Computed values

crystal & space group & system & theory & result \\
\hline
AgCu & R$\bar{3}$m, No. 166 & - & r2SCAN+SOC & density of states N(E) averaged over approximately E$_F$ ± 0.2 eV 0.275 states/eV per atom; mean carrier speed at the Fermi energy 12.76 10⁵ m/s \\
BaGeSi & P$\bar{6}$m2, No. 187 & - & PBEsol & density of states N(E) averaged over approximately E$_F$ ± 0.2 eV 0.538 states/eV per atom; direction-averaged Drude plasma frequency 4.351 eV; free-carrier plasma energy in the ab plane 4.885 eV; unscreened plasma frequency along c 3.012 eV; ρ × λ (directional average) 16.80 10⁻¹⁶ Ω m²; ρ$_{0λ}$ within the basal plane 13.77 10⁻¹⁶ Ω m² \\
LaMoN2 & P4/mmm & - & PBEsol & density of states N(E) averaged over approximately E$_F$ ± 0.2 eV 0.332 states/eV per atom; mean carrier speed at the Fermi energy 6.552 10⁵ m/s; Hill shear modulus 121.8 GPa; Young's modulus E in the Hill approximation 303.0 GPa; c$_{11}$ 548.6 GPa; c$_{12}$ 154.8 GPa \\
TiAgAu & I4mm, No. 107 & - & AM05 & density of states N(E) averaged over approximately E$_F$ ± 0.2 eV 0.697 states/eV per atom; mean carrier speed at the Fermi energy 1.787 10⁵ m/s; degree of spin polarisation around E$_F$ 16.30 %; largest atomic spin magnetic moment 0.235 Bohr magnetons \\
TiPtAu2 & Cmcm & - & LDA & density of states N(E) averaged over approximately E$_F$ ± 0.2 eV 0.768 states/eV per atom \\
rock-salt gallium telluride & - & +2.25% biaxial strain in the (001) plane & PBEsol & density of states N(E) averaged over approximately E$_F$ ± 0.2 eV 0.423 states/eV per atom; mean carrier speed at the Fermi energy 10.66 10⁵ m/s; strain energy E$_s$ 7.513 meV atom⁻¹; direction-averaged in-plane stress σ$_{ip}$ (positive for tension) 2.300 GPa \\
Au3Ag2In & P-6m2 & +1.5% shear strain between [11-20] and [0001] & WC & density of states N(E) averaged over approximately E$_F$ ± 0.2 eV 0.280 states/eV per atom; strain energy E$_s$ 0.368 meV atom⁻¹; shearing stress 0.459 GPa \\
1T-tantalum diselenide & - & +1.6% uniaxial strain along [11-20] & r2SCAN+D3(BJ) & density of states N(E) averaged over approximately E$_F$ ± 0.2 eV 0.538 states/eV per atom; mean carrier speed at the Fermi energy 5.088 10⁵ m/s; strain energy E$_s$ 2.401 meV atom⁻¹; σ (uniaxial, tension positive) 2.024 GPa \\
Sc$_3$Pt$_2$ & P$\bar{3}$m1, No. 164 & - & rSCAN & density of states N(E) averaged over approximately E$_F$ ± 0.2 eV 0.493 states/eV per atom \\
ZrAgZnIn & P4mm & - & r2SCAN+SOC & density of states N(E) averaged over approximately E$_F$ ± 0.2 eV 0.449 states/eV per atom \\
LaCuAl$_6$ & P4/mmm, No. 123 & - & SG4 & density of states N(E) averaged over approximately E$_F$ ± 0.2 eV 0.270 states/eV per atom \\
MgLaCuAu & R3m & on the lattice of MgLaPtAu & vdW-DF-cx & density of states N(E) averaged over approximately E$_F$ ± 0.2 eV 0.659 states/eV per atom; mean carrier speed at the Fermi energy 4.953 10⁵ m/s \\